PET-OMat-S (machine-learned potential) run on Hf2Ir2Zn (#127) finished: elastic stiffness coefficient c11 = 41.83 GPa, elastic stiffness coefficient c12 = 295.3 GPa, elastic stiffness coefficient c13 = 119.8 GPa, elastic stiffness coefficient c33 = 259.5 GPa, elastic stiffness coefficient c44 = 57.19 GPa
PBEsol run on RuAg (#221) (remark: doubtful: the cell is unstable against strain in DFT) finished: elastic stiffness coefficient c11 = 190.9 GPa, elastic stiffness coefficient c12 = 214.6 GPa, elastic stiffness coefficient c44 = 162.1 GPa
SevenNet-l3i5 (machine-learned potential) run on ScAu6Zn (P4/mmm) finished: elastic stiffness coefficient c11 = 135.7 GPa, elastic stiffness coefficient c12 = 119.4 GPa, elastic stiffness coefficient c13 = 117.5 GPa, elastic stiffness coefficient c33 = 146.3 GPa, elastic stiffness coefficient c44 = 4.03 GPa
MACE-MPA-0 (machine-learned potential) run on Fe4C3O (R-3m) finished: elastic stiffness coefficient c11 = 229.3 GPa, elastic stiffness coefficient c12 = 163.2 GPa, elastic stiffness coefficient c13 = 119.3 GPa, elastic stiffness coefficient c33 = 300.3 GPa, elastic stiffness coefficient c44 = -28.91 GPa
PBEsol run on MgBr2 (#225) (remark: doubtful: the cell is unstable against strain in DFT) finished: elastic stiffness coefficient c11 = 119.8 GPa, elastic stiffness coefficient c12 = 4.96 GPa, elastic stiffness coefficient c44 = -14.34 GPa
PET-OMAD-S (machine-learned potential) run on Au2In2Sb (#156) finished: elastic stiffness coefficient c11 = 71.35 GPa, elastic stiffness coefficient c12 = 75.39 GPa, elastic stiffness coefficient c13 = 58.41 GPa, elastic stiffness coefficient c33 = 75.98 GPa, elastic stiffness coefficient c44 = 11.12 GPa
PET-OMat-S (machine-learned potential) run on Cu5WSi4 (P4/mmm) (remark: doubtful: the cell is unstable against strain in DFT) finished: elastic stiffness coefficient c11 = 100.7 GPa, elastic stiffness coefficient c12 = 185.1 GPa, elastic stiffness coefficient c13 = 106.6 GPa, elastic stiffness coefficient c33 = 236.6 GPa, elastic stiffness coefficient c44 = 22.11 GPa
PBEsol run on MgPbHg2Te4 (#121) finished: elastic stiffness coefficient c11 = 41.78 GPa, elastic stiffness coefficient c12 = 33.40 GPa, elastic stiffness coefficient c13 = 31.58 GPa, elastic stiffness coefficient c33 = 42.96 GPa, elastic stiffness coefficient c44 = -1.48 GPa
PBEsol run on InBN2 (#160) (remark: doubtful: the cell is unstable against strain in DFT) finished: elastic stiffness coefficient c11 = -88.03 GPa, elastic stiffness coefficient c12 = 448.7 GPa, elastic stiffness coefficient c13 = 113.4 GPa, elastic stiffness coefficient c33 = 543.3 GPa, elastic stiffness coefficient c44 = 55.74 GPa
PET-OMat-S (machine-learned potential) run on W2MoCo2Si4 (P3m1) finished: elastic stiffness coefficient c11 = 172.2 GPa, elastic stiffness coefficient c12 = 139.9 GPa, elastic stiffness coefficient c13 = 170.3 GPa, elastic stiffness coefficient c33 = 206.1 GPa, elastic stiffness coefficient c44 = -12.21 GPa
PBEsol run on Co4Pt5In (#123) finished: elastic stiffness coefficient c11 = 409.1 GPa, elastic stiffness coefficient c12 = 111.6 GPa, elastic stiffness coefficient c13 = 178.5 GPa, elastic stiffness coefficient c33 = 299.6 GPa, elastic stiffness coefficient c44 = 91.63 GPa, isotropic Poisson ratio (VRH) = 0.326
PET-OMat-S (machine-learned potential) run on Rh2CuAl4 (#139) (remark: doubtful: the cell is unstable against strain in DFT) finished: elastic stiffness coefficient c11 = 109.5 GPa, elastic stiffness coefficient c12 = 173.9 GPa, elastic stiffness coefficient c13 = 73.23 GPa, elastic stiffness coefficient c33 = 235.3 GPa, elastic stiffness coefficient c44 = 75.12 GPa
PET-OMAD-S (machine-learned potential) run on Au2InSb2 (#194) finished: elastic stiffness coefficient c11 = 91.89 GPa, elastic stiffness coefficient c12 = 80.81 GPa, elastic stiffness coefficient c13 = 65.69 GPa, elastic stiffness coefficient c33 = 107.2 GPa, elastic stiffness coefficient c44 = -1.76 GPa
HSE06 run on YFe2CoC (#123) (remark: doubtful: the cell is unstable against strain in DFT) finished: elastic stiffness coefficient c11 = 242.2 GPa, elastic stiffness coefficient c12 = 66.62 GPa, elastic stiffness coefficient c13 = 77.39 GPa, elastic stiffness coefficient c33 = 210.0 GPa, elastic stiffness coefficient c44 = -128.2 GPa
PET-OMat-S+D3(BJ) (machine-learned potential) run on TeF6 (#229), at 6 GPa finished: elastic stiffness coefficient c11 = 151.3 GPa, elastic stiffness coefficient c12 = 13.42 GPa, elastic stiffness coefficient c44 = -6.34 GPa
PET-OMat-S (machine-learned potential) run on WNb6 (#139) finished: elastic stiffness coefficient c11 = 248.7 GPa, elastic stiffness coefficient c12 = 155.0 GPa, elastic stiffness coefficient c13 = 150.4 GPa, elastic stiffness coefficient c33 = 242.9 GPa, elastic stiffness coefficient c44 = -2.48 GPa
N12 run on KIn3P2Te2 (#115) (remark: doubtful: the cell is unstable against strain in DFT) finished: elastic stiffness coefficient c11 = 69.89 GPa, elastic stiffness coefficient c12 = 10.21 GPa, elastic stiffness coefficient c13 = 26.34 GPa, elastic stiffness coefficient c33 = 62.40 GPa, elastic stiffness coefficient c44 = -27.38 GPa
r2SCAN+D3(BJ) run on C (I4/mmm) (remark: doubtful: the cell is unstable against strain in DFT) finished: elastic stiffness coefficient c11 = -176.0 GPa, elastic stiffness coefficient c12 = 704.7 GPa, elastic stiffness coefficient c13 = -0.26 GPa, elastic stiffness coefficient c33 = 65.57 GPa, elastic stiffness coefficient c44 = -4.14 GPa
MACE-MPA-0 (machine-learned potential) run on In2CN2O2 (#194) finished: elastic stiffness coefficient c11 = 140.1 GPa, elastic stiffness coefficient c12 = 143.5 GPa, elastic stiffness coefficient c13 = 114.3 GPa, elastic stiffness coefficient c33 = 205.1 GPa, elastic stiffness coefficient c44 = 16.53 GPa
PBEsol run on Fe5GaSn2 (#139) finished: elastic stiffness coefficient c11 = 199.1 GPa, elastic stiffness coefficient c12 = 133.9 GPa, elastic stiffness coefficient c13 = 141.3 GPa, elastic stiffness coefficient c33 = 167.2 GPa, elastic stiffness coefficient c44 = 104.4 GPa, isotropic Poisson ratio (VRH) = 0.340
r²SCAN run on AgBiSiSe4 (#82), in the unit cell of AgInSiSe4 finished: elastic stiffness coefficient c11 = 59.01 GPa, elastic stiffness coefficient c12 = 42.90 GPa, elastic stiffness coefficient c13 = 34.11 GPa, elastic stiffness coefficient c33 = 42.80 GPa, elastic stiffness coefficient c44 = -9.11 GPa
PET-MAD-S 1.6 (machine-learned potential) run on GeTe2 (#122) (remark: doubtful: it relaxed to a cell whose proportions differ from the given one's by over 8%) finished: elastic stiffness coefficient c11 = 24.64 GPa, elastic stiffness coefficient c12 = 0.40 GPa, elastic stiffness coefficient c13 = 21.43 GPa, elastic stiffness coefficient c33 = 22.26 GPa, elastic stiffness coefficient c44 = 11.01 GPa
PET-OMat-S (machine-learned potential) run on NaLiVF6 (P312) finished: elastic stiffness coefficient c11 = 58.05 GPa, elastic stiffness coefficient c12 = 43.31 GPa, elastic stiffness coefficient c13 = 36.05 GPa, elastic stiffness coefficient c33 = 89.86 GPa, elastic stiffness coefficient c44 = 3.76 GPa
PBEsol run on AuCuSO (#160) (remark: doubtful: the cell is unstable against strain in DFT) finished: elastic stiffness coefficient c11 = 67.66 GPa, elastic stiffness coefficient c12 = 94.87 GPa, elastic stiffness coefficient c13 = 98.13 GPa, elastic stiffness coefficient c33 = 218.3 GPa, elastic stiffness coefficient c44 = 2.26 GPa